Simulation summary

Task: estimate the r2SCAN meta-GGA result for CaO2 [C2/c].
Answer: rms vibrational amplitude of Ca in the a direction at 298 K 0.080 Å, u_rms(Ca) along b at 298 K 0.077 Å, u_rms of Ca along c at 298 K 0.079 Å, rms vibrational amplitude of O in the a direction at 298 K 0.090 Å, u_rms(O) along b at 298 K 0.090 Å and u_rms of O along c at 298 K 0.086 Å

Q: What does r2SCAN meta-GGA give for BaNd2ZnO5 [I4/mcm]?
A: The u_rms of Ba along c at 298 K is 0.083 Å, the Ba RMS displacement ⊥ c at 298 K is 0.085 Å, the u_rms of Nd along c at 298 K is 0.070 Å, the Nd RMS displacement ⊥ c at 298 K is 0.063 Å, the u_rms of Zn along c at 298 K is 0.058 Å and the Zn RMS displacement ⊥ c at 298 K is 0.078 Å.

Q: What does r²SCAN+rVV10 give for HgAl2Te4 [I-4]?
A: The u_rms of Hg along c at 298 K is 0.155 Å, the Hg RMS displacement ⊥ c at 298 K is 0.147 Å, the u_rms of Al along c at 298 K is 0.113 Å, the Al RMS displacement ⊥ c at 298 K is 0.119 Å, the u_rms of Te along c at 298 K is 0.116 Å and the Te RMS displacement ⊥ c at 298 K is 0.117 Å.

Q: What does r²SCAN+U give for Y3VO6 [Cmc2_1]?
A: The rms vibrational amplitude of Y in the a direction at 298 K is 0.070 Å, the u_rms(Y) along b at 298 K is 0.066 Å, the u_rms of Y along c at 298 K is 0.067 Å, the rms vibrational amplitude of V in the a direction at 298 K is 0.070 Å, the u_rms(V) along b at 298 K is 0.068 Å and the u_rms of V along c at 298 K is 0.063 Å.